Relaxed structures from a DFT study of these cases:
- N on Si's site with added H near the interface of nitrided SiO2 on Si(001)
- N on Si's site near the interface of nitrided SiO2 on Si(001)

They can include metastable forms and reference structures, such as a clean host or a free molecule. Learned potentials proposed many of the starting structures, and made any amorphous part.

A periodic cell (H6N10O79Si168, charge +1, net moment 1 μB), relaxed in r2SCAN:
263
Lattice="12.1738 0 0 0 12.1738 0 0.1774 0.0424 29.7856" pbc="T T T"
O 0.736 5.768 0.135
O 4.863 9.871 0.17
O 7.221 2.599 0.306
Si 10.706 11.723 0.326
Si 1.624 0.287 0.371
Si 8.771 3.053 0.561
O 1.28 3.407 0.635
Si 4.024 5.389 0.555
Si 10.771 7.893 0.603
Si 6.365 10.384 0.6
Si 5.79 1.919 0.672
Si 8.492 7.001 0.721
Si 3.418 9.29 0.713
Si 0.067 6.344 1.561
Si 9.79 1.26 1.732
Si 1.405 2.212 1.746
Si 10.93 9.886 1.818
Si 4.847 3.669 1.901
Si 8.603 4.973 1.887
Si 3.745 7.301 1.87
Si 7.34 8.651 1.89
Si 6.102 0.044 2.009
Si 2.411 10.935 1.971
Si 11.632 1.851 3.102
Si 10.544 5.454 3.098
Si 1.826 6.767 3.123
Si 8.021 0.627 3.221
Si 3.066 2.98 3.249
Si 6.726 4.335 3.197
Si 5.545 7.931 3.235
Si 9.145 9.295 3.246
Si 0.579 10.316 3.25
Si 4.23 11.651 3.299
Si 12.184 0.038 4.536
Si 7.36 2.486 4.535
Si 11.03 3.656 4.526
Si 2.407 4.892 4.485
Si 9.83 7.339 4.452
Si 6.124 6.117 4.597
Si 1.223 8.515 4.586
Si 4.876 9.768 4.567
Si 3.677 1.254 4.688
Si 8.554 11.035 4.664
Si 5.548 1.872 5.947
Si 9.181 3.092 5.899
Si 0.633 4.292 5.914
Si 4.242 5.501 5.878
Si 7.995 6.734 5.873
Si 11.573 7.934 5.925
Si 3.055 9.149 5.921
Si 6.694 10.39 5.941
Si 1.808 0.636 5.955
Si 10.399 11.626 5.967
Si 6.103 0.034 7.307
Si 9.761 1.277 7.3
Si 1.22 2.48 7.296
Si 4.881 3.7 7.273
Si 8.564 4.92 7.27
Si 12.179 6.112 7.281
Si 3.648 7.316 7.268
Si 7.337 8.545 7.258
Si 10.984 9.769 7.296
Si 2.434 10.97 7.286
Si 3.052 3.086 8.642
Si 6.707 4.324 8.625
Si 1.827 6.727 8.645
Si 5.484 7.935 8.606
Si 9.142 9.164 8.64
Si 4.258 11.595 8.639
Si 7.933 0.63 8.652
Si 11.576 1.884 8.666
Si 10.364 5.535 8.657
Si 0.635 10.356 8.667
Si 12.182 0.029 9.996
Si 3.628 1.248 9.989
Si 7.311 2.477 9.975
Si 10.967 3.716 10.012
Si 2.451 4.915 10.016
Si 6.088 6.144 10.002
Si 9.74 7.355 10.031
Si 1.212 8.528 10.04
Si 4.853 9.752 9.985
Si 8.533 10.973 10.012
Si 5.461 1.838 11.313
Si 9.129 3.1 11.333
Si 6.679 10.341 11.336
Si 1.835 0.611 11.38
Si 0.622 4.321 11.37
Si 4.262 5.568 11.387
Si 7.894 6.745 11.376
Si 11.557 7.959 11.42
Si 3.034 9.144 11.389
Si 10.374 11.58 11.353
Si 9.788 1.27 12.638
Si 1.183 2.474 12.723
Si 4.922 3.718 12.683
Si 8.468 4.894 12.705
Si 6.036 12.172 12.651
Si 12.132 6.098 12.766
Si 3.65 7.367 12.828
Si 7.274 8.552 12.762
Si 10.957 9.801 12.795
Si 2.371 10.948 12.771
Si 7.914 0.656 13.86
Si 3.173 2.809 13.863
Si 11.559 1.872 14.091
Si 6.7 4.238 14.13
Si 10.278 5.428 14.062
Si 1.734 6.83 14.083
Si 9.096 9.197 14.106
Si 4.239 11.504 14.051
Si 5.495 7.951 14.217
Si 0.565 10.424 14.241
Si 9.66 7.268 15.341
Si 8.503 11.144 15.322
Si 3.767 1.191 15.413
Si 7.401 2.361 15.359
Si 11.029 3.72 15.488
Si 5.978 5.984 15.521
Si 12.185 0.15 15.592
Si 1.131 8.548 15.595
Si 4.915 9.834 15.608
N 0.127 4.426 16.284
O 2.862 4.673 16.522
Si 5.772 1.273 16.641
Si 10.092 0.04 16.708
Si 9.365 2.476 16.671
Si 7.811 6.902 16.712
Si 6.599 11.196 16.723
Si 1.919 0.964 16.822
Si 11.297 8.052 16.801
Si 4.064 5.706 16.922
Si 3.129 8.812 16.852
O 7.173 8.431 17.028
H 10.739 9.424 16.961
O 3.506 7.23 17.067
Si 1.446 4.057 17.165
O 1.705 2.45 17.478
H 5.544 1.842 17.997
O 2.394 12.1 18.011
O 8.931 3.227 18.114
N 9.957 11.327 18.241
O 0.438 10.469 18.362
N 7.181 10.753 18.38
O 4.444 5.301 18.454
Si 7.042 9.049 18.536
N 2.988 9.42 18.506
Si 1.97 10.776 18.839
Si 8.428 6.621 18.988
Si 11.146 7.444 19.12
O 5.582 8.644 19.09
Si 8.473 11.631 19.111
Si 11.213 10.56 19.175
O 8.184 1.059 19.303
Si 1.08 4.909 19.344
O 8.18 8.225 19.379
Si 8.364 2.664 19.524
O 0.539 6.664 19.497
O 7.229 5.776 19.628
N 10.018 6.155 19.594
H 1.278 7.27 19.685
Si 4.097 8.761 19.684
Si 3.911 5.644 19.941
O 6.909 3.245 20.002
O 11.941 4.275 20.042
N 11.043 8.952 20.012
O 3.649 7.247 20.121
O 2.434 4.998 20.241
O 1.965 11.02 20.436
O 11.36 11.66 20.373
Si 10.454 4.721 20.599
O 8.786 11.102 20.618
Si 6.624 4.705 20.664
N 9.451 3.257 20.76
O 5.043 4.99 20.885
O 4.113 9.72 20.988
Si 10.117 11.633 21.42
Si 2.944 10.627 21.667
Si 10.806 8.966 21.769
O 7.452 4.967 22.03
O 9.859 0.862 22.082
O 10.675 5.279 22.119
O 9.509 8.134 22.246
Si 9.356 2.374 22.296
O 3.465 12.006 22.313
O 10.541 10.446 22.403
O 12.145 8.454 22.526
O 2.234 9.713 22.782
O 7.894 2.236 23.017
O 5.862 0.542 23.066
O 10.441 2.991 23.302
Si 11.072 4.463 23.474
O 5.517 5.558 23.522
Si 7.115 5.645 23.461
Si 4.331 0.351 23.567
O 0.501 4.393 23.582
O 7.527 7.204 23.59
Si 0.998 9.108 23.614
Si 8.827 8.168 23.737
Si 7.016 1.239 23.975
O 2.953 5.242 24.011
O 3.883 1.798 24.175
O 8.45 9.656 24.279
O 7.942 0.07 24.543
O 0.38 10.277 24.526
O 7.818 4.764 24.615
O 1.449 7.914 24.597
Si 1.626 4.628 24.709
Si 4.418 5.444 24.67
H 9.773 7.575 24.675
O 4.2 11.403 24.728
O 10.411 5.062 24.818
Si 8.766 11.004 25.143
O 10.319 11.467 25.071
O 6.225 1.97 25.23
Si 4.668 2.472 25.458
O 4.705 4.095 25.52
O 4.529 6.807 25.529
O 1.925 3.29 25.552
Si 9.065 4.653 25.644
Si 11.694 10.927 25.72
O 1.104 5.642 25.829
O 5.411 9.397 25.889
Si 0.927 7.214 25.964
Si 4.391 10.65 26.132
O 9.167 3.159 26.251
O 11.536 7.434 26.257
Si 5.311 7.873 26.472
O 0.391 12.057 26.471
O 3.008 9.982 26.678
O 8.384 10.776 26.694
O 8.842 5.685 26.847
O 6.79 7.336 26.768
N 3.807 2.051 26.913
O 11.297 9.887 26.882
Si 2.318 2.932 27.084
O 1.76 7.742 27.228
O 4.864 11.742 27.248
O 9.244 8.228 27.262
Si 10.844 8.42 27.33
O 10.828 1.474 27.489
Si 8.199 7.016 27.475
Si 9.437 2.271 27.589
O 1.184 2.012 27.735
Si 2.908 8.734 27.723
Si 12.276 0.833 27.758
N 8.258 1.065 27.836
H 7.294 1.375 27.8
O 4.356 7.984 27.781
Si 4.228 0.839 28.055
O 2.343 4.251 28.052
Si 8.454 11.562 28.111
O 9.557 3.315 28.842
O 11.372 8.13 28.814
O 9.872 11.326 28.888
O 2.964 0.41 28.978
O 5.369 1.465 29.015
O 7.955 6.788 29.043
O 7.298 10.879 29.018
H 5.109 5.632 29.18
O 2.575 9.205 29.218
N 0.228 0.095 29.34
Si 2.085 4.703 29.607

A periodic cell (H6N10O79Si168), relaxed in r2SCAN:
263
Lattice="12.1738 0 0 0 12.1738 0 0.1774 0.0424 29.7856" pbc="T T T"
O 0.738 5.758 0.13
O 4.865 9.857 0.168
O 7.223 2.592 0.303
Si 10.708 11.713 0.324
Si 1.626 0.279 0.367
Si 8.773 3.042 0.56
O 1.282 3.398 0.633
Si 4.026 5.378 0.55
Si 10.772 7.882 0.594
Si 6.367 10.369 0.6
Si 5.791 1.912 0.668
Si 8.492 6.993 0.719
Si 3.419 9.28 0.712
Si 0.069 6.335 1.556
Si 9.795 1.25 1.73
Si 1.409 2.202 1.744
Si 10.937 9.875 1.81
Si 4.85 3.661 1.899
Si 8.607 4.964 1.882
Si 3.748 7.291 1.867
Si 7.343 8.641 1.892
Si 6.106 0.034 2.002
Si 2.417 10.928 1.967
Si 11.639 1.841 3.099
Si 10.549 5.443 3.092
Si 1.829 6.757 3.12
Si 8.025 0.618 3.216
Si 3.071 2.971 3.248
Si 6.731 4.326 3.194
Si 5.547 7.921 3.233
Si 9.153 9.286 3.241
Si 0.586 10.305 3.245
Si 4.237 11.642 3.296
Si 9.838 7.33 4.446
Si 12.193 0.027 4.531
Si 7.367 2.477 4.531
Si 11.04 3.647 4.52
Si 2.413 4.884 4.483
Si 6.129 6.109 4.594
Si 1.23 8.507 4.583
Si 4.884 9.76 4.566
Si 3.686 1.245 4.686
Si 8.563 11.027 4.657
Si 5.558 1.863 5.946
Si 9.191 3.081 5.892
Si 0.64 4.284 5.912
Si 4.25 5.493 5.877
Si 8.002 6.729 5.865
Si 11.579 7.925 5.921
Si 3.063 9.141 5.919
Si 6.705 10.383 5.937
Si 1.818 0.626 5.952
Si 10.408 11.614 5.96
Si 6.116 0.024 7.306
Si 9.771 1.264 7.29
Si 1.23 2.472 7.292
Si 4.891 3.692 7.271
Si 8.575 4.914 7.256
Si 12.189 6.107 7.279
Si 3.659 7.31 7.266
Si 7.353 8.541 7.255
Si 10.991 9.758 7.292
Si 2.444 10.961 7.285
Si 7.95 0.622 8.649
Si 3.062 3.078 8.639
Si 6.727 4.315 8.613
Si 10.37 5.53 8.648
Si 1.839 6.721 8.645
Si 5.5 7.933 8.599
Si 9.154 9.159 8.647
Si 4.269 11.588 8.637
Si 11.582 1.87 8.656
Si 0.64 10.348 8.661
Si 12.195 0.018 9.989
Si 3.641 1.239 9.985
Si 7.322 2.467 9.966
Si 10.969 3.706 9.99
Si 2.465 4.909 10.014
Si 6.116 6.139 9.983
Si 9.76 7.348 10.039
Si 1.227 8.526 10.04
Si 4.866 9.745 9.984
Si 8.543 10.968 10.023
Si 5.475 1.854 11.301
Si 9.14 3.094 11.326
Si 0.618 4.296 11.345
Si 6.681 10.347 11.347
Si 1.836 0.615 11.369
Si 4.302 5.561 11.363
Si 7.909 6.743 11.378
Si 11.58 7.952 11.429
Si 3.048 9.15 11.392
Si 10.391 11.573 11.359
Si 6.035 0.018 12.648
Si 9.809 1.271 12.639
Si 1.22 2.468 12.698
Si 4.912 3.703 12.665
Si 8.489 4.89 12.707
Si 12.162 6.071 12.754
Si 3.674 7.353 12.8
Si 7.283 8.552 12.766
Si 10.979 9.793 12.808
Si 2.386 10.958 12.77
Si 7.924 0.665 13.849
Si 3.069 3.152 13.945
Si 11.601 1.858 14.075
Si 6.699 4.235 14.107
Si 10.306 5.417 14.064
Si 1.834 6.631 14.074
Si 9.106 9.19 14.111
Si 4.218 11.606 14.065
Si 5.488 7.976 14.219
Si 0.61 10.368 14.254
Si 9.688 7.263 15.344
Si 8.504 11.151 15.312
Si 3.721 1.349 15.373
Si 7.398 2.365 15.354
Si 11.032 3.682 15.489
Si 6.017 5.996 15.51
Si 12.212 0.134 15.599
H 2.531 4.87 15.614
Si 1.176 8.423 15.579
Si 4.895 9.893 15.59
N 0.1 4.362 16.356
Si 5.734 1.308 16.616
O 2.776 4.793 16.599
Si 10.105 0.025 16.699
Si 9.362 2.459 16.662
Si 7.84 6.918 16.73
Si 6.59 11.23 16.707
Si 1.937 0.995 16.843
Si 11.332 8.017 16.816
Si 3.147 8.837 16.858
H 10.82 9.416 16.897
Si 4.157 5.77 16.986
O 7.192 8.448 17.014
O 3.645 7.289 17.105
Si 1.283 4.024 17.409
O 1.713 2.448 17.598
H 5.567 1.876 17.982
O 2.423 12.088 17.986
O 8.961 3.223 18.107
N 9.963 11.315 18.229
O 0.443 10.481 18.348
N 7.184 10.784 18.356
O 4.375 5.231 18.486
Si 7.047 9.078 18.518
N 3.005 9.437 18.503
Si 1.975 10.777 18.828
Si 8.431 6.653 19.021
Si 11.243 7.387 19.142
O 5.583 8.704 19.065
Si 8.483 11.641 19.095
Si 11.218 10.534 19.169
O 8.198 1.069 19.297
O 8.171 8.26 19.381
Si 8.381 2.674 19.517
Si 1.008 5.081 19.486
O 0.507 6.653 19.459
O 7.189 5.828 19.633
N 9.991 6.16 19.628
Si 4.103 8.763 19.682
O 6.922 3.271 19.963
Si 3.887 5.639 19.992
N 11.042 8.944 19.997
O 3.766 7.244 20.147
O 11.937 4.281 20.181
O 2.418 5.027 20.315
O 1.965 11.046 20.422
O 11.356 11.654 20.359
Si 6.618 4.716 20.647
Si 10.432 4.746 20.639
O 8.778 11.112 20.607
N 9.443 3.257 20.774
O 5.036 4.949 20.896
O 4.104 9.725 20.99
Si 10.116 11.627 21.405
Si 10.798 8.958 21.738
Si 2.929 10.628 21.653
O 7.449 4.962 22.018
O 9.864 0.851 22.085
O 10.59 5.295 22.179
O 9.486 8.141 22.218
Si 9.359 2.364 22.293
O 3.453 12.003 22.315
O 10.534 10.437 22.389
O 12.107 8.436 22.545
O 2.202 9.725 22.766
O 7.895 2.219 23.021
O 5.856 0.534 23.066
O 10.434 2.979 23.317
Si 7.119 5.635 23.449
Si 11.048 4.459 23.494
O 5.521 5.552 23.524
Si 4.323 0.346 23.561
O 0.481 4.405 23.586
O 7.531 7.192 23.595
Si 0.979 9.098 23.597
Si 8.833 8.158 23.715
Si 7.013 1.228 23.973
O 2.952 5.228 24.001
O 3.879 1.795 24.17
O 8.45 9.64 24.282
O 0.372 10.26 24.532
O 7.927 0.053 24.552
O 7.821 4.749 24.604
H 9.79 7.565 24.643
O 1.458 7.913 24.585
Si 1.619 4.627 24.699
Si 4.414 5.436 24.661
O 4.195 11.405 24.731
O 10.416 5.03 24.867
Si 8.761 10.989 25.139
O 10.312 11.461 25.074
O 6.221 1.96 25.229
Si 4.666 2.466 25.45
O 1.915 3.287 25.545
O 4.701 4.088 25.518
O 4.518 6.798 25.526
Si 9.049 4.63 25.652
Si 11.685 10.913 25.718
O 1.124 5.644 25.83
Si 0.932 7.216 25.949
O 5.402 9.391 25.885
Si 4.389 10.649 26.13
O 11.539 7.428 26.241
O 9.134 3.133 26.258
Si 5.301 7.865 26.465
O 0.386 12.042 26.471
O 3.006 9.989 26.685
O 8.384 10.757 26.694
O 6.777 7.33 26.77
N 3.801 2.044 26.905
O 8.808 5.655 26.86
O 11.284 9.878 26.885
Si 2.312 2.925 27.074
O 1.75 7.752 27.222
O 9.241 8.202 27.245
O 4.869 11.739 27.248
Si 10.84 8.403 27.317
O 10.822 1.46 27.487
Si 8.186 7.002 27.472
Si 9.429 2.251 27.591
O 1.178 2.004 27.726
Si 2.902 8.735 27.72
Si 12.273 0.822 27.753
N 8.253 1.043 27.845
H 7.289 1.349 27.791
O 4.346 7.979 27.776
Si 4.227 0.836 28.048
O 2.34 4.239 28.048
Si 8.455 11.541 28.111
O 9.559 3.298 28.841
O 11.365 8.107 28.802
O 9.873 11.311 28.89
O 2.963 0.404 28.972
O 5.366 1.465 29.01
O 7.947 6.792 29.043
O 7.301 10.852 29.015
H 5.108 5.62 29.173
O 2.572 9.198 29.22
N 0.229 0.087 29.338
Si 2.086 4.692 29.603

A periodic cell (H6N10O79Si168), relaxed in r2SCAN:
263
Lattice="12.1738 0 0 0 12.1738 0 0.1774 0.0424 29.7856" pbc="T T T"
O 0.732 5.762 0.13
O 4.861 9.865 0.166
O 7.22 2.594 0.302
Si 10.706 11.717 0.323
Si 1.627 0.282 0.367
Si 8.769 3.047 0.564
O 1.277 3.401 0.631
Si 4.02 5.383 0.552
Si 10.767 7.888 0.593
Si 6.364 10.375 0.598
Si 5.788 1.915 0.669
Si 8.487 6.999 0.717
Si 3.415 9.287 0.711
Si 0.061 6.339 1.556
Si 9.79 1.253 1.73
Si 1.405 2.205 1.743
Si 10.93 9.879 1.81
Si 4.844 3.663 1.899
Si 8.598 4.969 1.881
Si 3.74 7.296 1.866
Si 7.337 8.645 1.891
Si 6.101 0.038 2.003
Si 2.412 10.931 1.969
Si 11.634 1.842 3.099
Si 10.541 5.447 3.092
Si 1.821 6.761 3.119
Si 8.02 0.62 3.216
Si 3.065 2.973 3.248
Si 6.723 4.328 3.194
Si 5.539 7.925 3.232
Si 9.146 9.288 3.24
Si 0.579 10.308 3.246
Si 4.232 11.644 3.297
Si 9.829 7.333 4.446
Si 12.184 0.028 4.534
Si 7.358 2.477 4.531
Si 11.031 3.649 4.518
Si 2.404 4.886 4.482
Si 6.119 6.111 4.592
Si 1.222 8.509 4.584
Si 4.876 9.761 4.567
Si 3.677 1.245 4.686
Si 8.554 11.027 4.657
Si 5.549 1.862 5.947
Si 9.183 3.081 5.89
Si 0.631 4.284 5.912
Si 4.24 5.494 5.876
Si 7.991 6.728 5.862
Si 11.569 7.928 5.923
Si 3.055 9.142 5.921
Si 6.698 10.384 5.939
Si 1.809 0.625 5.954
Si 10.397 11.613 5.963
Si 6.103 0.022 7.31
Si 9.754 1.262 7.292
Si 1.218 2.471 7.291
Si 4.879 3.691 7.27
Si 8.563 4.912 7.251
Si 12.18 6.108 7.279
Si 3.65 7.31 7.268
Si 7.344 8.539 7.253
Si 10.982 9.76 7.297
Si 2.434 10.96 7.288
Si 3.05 3.076 8.639
Si 6.716 4.311 8.609
Si 10.356 5.53 8.643
Si 1.829 6.72 8.646
Si 5.494 7.931 8.599
Si 9.143 9.152 8.649
Si 4.258 11.583 8.644
Si 7.931 0.624 8.657
Si 11.568 1.864 8.651
Si 0.631 10.349 8.667
Si 12.186 0.021 9.995
Si 3.627 1.236 9.988
Si 7.293 2.469 9.977
Si 10.947 3.7 9.976
Si 2.454 4.907 10.014
Si 6.115 6.136 9.976
Si 9.753 7.343 10.043
Si 1.218 8.525 10.044
Si 4.852 9.736 9.99
Si 8.523 10.96 10.02
Si 5.441 1.867 11.322
Si 9.122 3.093 11.319
Si 0.592 4.285 11.327
Si 10.375 11.555 11.348
Si 1.825 0.625 11.38
Si 4.304 5.559 11.352
Si 7.903 6.738 11.382
Si 11.578 7.937 11.436
Si 3.038 9.136 11.404
Si 6.663 10.345 11.354
Si 9.777 1.25 12.611
Si 6.008 0.02 12.651
Si 1.224 2.488 12.701
Si 4.864 3.714 12.689
Si 8.483 4.884 12.714
Si 12.167 6.052 12.752
Si 3.661 7.329 12.802
Si 7.264 8.546 12.769
Si 10.961 9.778 12.804
Si 2.377 10.957 12.765
Si 7.9 0.666 13.846
Si 11.579 1.825 14.021
Si 2.96 3.398 14.007
Si 6.677 4.251 14.101
Si 10.31 5.407 14.07
Si 1.887 6.436 14.085
Si 9.09 9.178 14.112
Si 4.184 11.644 14.078
Si 5.469 7.971 14.22
Si 0.615 10.305 14.239
Si 3.698 1.462 15.322
Si 7.38 2.377 15.345
Si 8.477 11.147 15.304
Si 11.04 3.626 15.447
Si 9.672 7.25 15.355
Si 5.987 5.993 15.523
Si 1.194 8.325 15.548
Si 12.168 0.093 15.555
Si 4.863 9.898 15.591
N 0.222 4.151 16.239
Si 5.702 1.327 16.603
Si 9.353 2.458 16.65
Si 10.079 0.023 16.689
Si 1.936 0.899 16.739
Si 7.815 6.911 16.733
Si 6.56 11.239 16.704
O 2.883 4.682 16.759
Si 11.339 8.018 16.799
Si 3.134 8.788 16.855
H 10.863 9.43 16.86
Si 4.136 5.712 17.006
O 7.184 8.454 17.01
O 3.615 7.245 17.115
Si 1.411 4.188 17.312
O 1.735 2.398 17.737
H 5.543 1.897 17.972
O 2.429 12.078 17.954
O 8.966 3.232 18.095
N 9.951 11.316 18.221
O 0.439 10.501 18.338
N 7.169 10.797 18.353
O 4.575 5.34 18.525
Si 7.042 9.087 18.511
N 2.993 9.417 18.5
H 2.121 2.247 18.615
Si 1.975 10.759 18.813
Si 8.433 6.669 19.025
Si 11.246 7.415 19.133
O 5.582 8.708 19.067
Si 8.472 11.651 19.089
Si 11.211 10.551 19.159
O 8.198 1.083 19.29
Si 1.019 5.133 19.435
O 8.177 8.281 19.371
Si 8.387 2.689 19.508
O 0.52 6.7 19.465
N 10.007 6.179 19.613
O 7.222 5.854 19.697
Si 4.104 8.768 19.688
O 6.932 3.287 19.965
Si 3.946 5.668 19.986
N 11.042 8.967 19.991
O 11.963 4.306 20.134
O 2.463 5.018 20.209
O 3.767 7.264 20.198
O 11.353 11.677 20.344
O 1.98 11.086 20.396
Si 10.454 4.761 20.616
O 8.775 11.129 20.602
Si 6.631 4.724 20.674
N 9.461 3.273 20.758
O 5.047 4.955 20.938
O 4.107 9.758 20.977
Si 10.115 11.646 21.395
Si 2.929 10.652 21.64
Si 10.797 8.976 21.731
O 9.871 0.872 22.073
O 7.459 4.938 22.052
O 10.623 5.304 22.156
O 9.484 8.161 22.209
Si 9.362 2.383 22.282
O 3.446 12.027 22.31
O 10.539 10.458 22.378
O 12.104 8.45 22.54
O 2.19 9.746 22.742
O 7.898 2.228 23.009
O 5.854 0.548 23.058
O 10.434 2.997 23.309
Si 11.055 4.473 23.483
O 5.529 5.577 23.539
Si 7.127 5.637 23.469
Si 4.324 0.358 23.559
O 0.488 4.407 23.583
O 7.553 7.192 23.602
Si 0.976 9.116 23.588
Si 8.844 8.172 23.712
Si 7.015 1.24 23.964
O 2.957 5.233 23.997
O 3.878 1.803 24.172
O 8.451 9.652 24.277
O 7.926 0.063 24.542
O 0.372 10.28 24.523
O 7.815 4.753 24.632
H 9.816 7.593 24.631
O 1.458 7.933 24.578
Si 1.624 4.635 24.698
Si 4.415 5.447 24.666
O 4.199 11.407 24.72
O 10.413 5.051 24.849
Si 8.76 11.001 25.136
O 10.311 11.473 25.071
O 6.223 1.972 25.221
Si 4.668 2.476 25.452
O 1.916 3.297 25.547
O 4.701 4.097 25.519
O 4.507 6.808 25.535
Si 9.061 4.642 25.658
Si 11.686 10.926 25.713
O 1.126 5.659 25.82
Si 0.936 7.231 25.942
O 5.406 9.397 25.881
Si 4.393 10.656 26.124
O 11.543 7.44 26.238
O 9.157 3.146 26.26
Si 5.303 7.873 26.467
O 0.388 12.053 26.468
O 3.01 9.997 26.679
O 8.38 10.77 26.689
O 6.78 7.33 26.76
N 3.803 2.052 26.906
O 8.83 5.669 26.865
O 11.286 9.887 26.878
Si 2.313 2.933 27.076
O 1.758 7.761 27.215
O 9.241 8.216 27.239
O 4.87 11.748 27.238
Si 10.841 8.414 27.314
O 10.825 1.465 27.492
Si 8.191 7.012 27.469
Si 9.434 2.26 27.595
O 1.181 2.009 27.727
Si 2.906 8.746 27.718
Si 12.275 0.827 27.755
N 8.255 1.053 27.842
H 7.292 1.363 27.801
O 4.353 7.994 27.78
Si 4.227 0.841 28.047
O 2.337 4.248 28.048
Si 8.453 11.55 28.109
O 9.559 3.305 28.846
O 11.362 8.118 28.8
O 9.871 11.316 28.886
O 2.964 0.406 28.97
O 5.367 1.467 29.009
O 7.944 6.805 29.039
O 7.298 10.862 29.013
H 5.101 5.625 29.174
O 2.57 9.208 29.216
N 0.23 0.089 29.337
Si 2.081 4.697 29.604
